Calculated properties

When Mg3Te2Se [Cc] is calculated with HSEsol, the E_form is -1.1 eV atom⁻¹.

We ran r2SCAN+rVV10 on RaBaPt [R3m] and found that its energy barrier for interlayer sliding is 0.80 meV Å⁻² and its interlayer sliding barrier (at the harder gap if there are two) is 0.80 meV Å⁻².

We ran r2SCAN on the (120) surface of ThGeO4 (thorium orthogermanate) [P2_1/c] and found that its surface energy per unit area is 0.9 J/m².

When KAgCO3 (silver potassium carbonate) [Ibca] is calculated with DD-r2SCANH with spin-orbit coupling, the computed band gap Eg is 5.3 eV.

We ran r2SCAN+U on HgMnTe3O12 [R-3] and found that its calculated density is 6.85 g/cm^3 and its E_compound − E_competing phases is 182 meV atom⁻¹.

We ran r2SCAN on the (010) Ca2PtSi3 surface [Fmmm] and found that its WF is 1.9 eV.

When BaNbW2N6 [P6_3/mcm] is calculated with r2SCAN (remark: the magnetic order is undecided), the largest site-resolved magnetic moment is 0.24 Bohr magnetons, the volume magnetization μ0M is 0.21 T, the unsigned degree of spin polarisation at EF is 16 % and the ferromagnetic stabilization energy relative to the lowest competing magnetic order is 1 meV per magnetic atom.

When ErTi31C31H [C2/m] is calculated with r2SCAN, the B0 is 249 GPa.